C (space group Fd-3m), Be on C's site next to interstitial C, charge -1, spin 1/2, about C1 symmetry, nucleus: C with 4 C at 1.45 to 1.58 Å, 2.15 Å from the atom with the most spin
functional: DD-PBE0 on HSE06 geometries
remark: this charge is never the stable one
isotropic ¹³C hyperfine coupling a: 75.1 MHz
axial ¹³C hyperfine coupling b (A∥ = a + 2b): 5.38 MHz
net spin on the atom (in its Voronoi cell): 0.043 electrons

4H-silicon carbide (space group P6_3mc, hexagonal), vacancy on the C sublattice neighboring a vanadium-for-Si substitution, 4H polytype, charge +1, spin 1, on the hexagonal site of C and the hexagonal site of Si, about C3v symmetry, nucleus: C with 4 Si at 1.86 to 1.91 Å, 3.48 Å from the atom with the most spin, mean of 6 alike
functional: r2SCAN on HSE06 geometries
remark: in a test radical the isotropic part was over 25% off the all-electron value
isotropic ¹³C hyperfine coupling a: 4.59 MHz
axial ¹³C hyperfine coupling b (A∥ = a + 2b): 1.54 MHz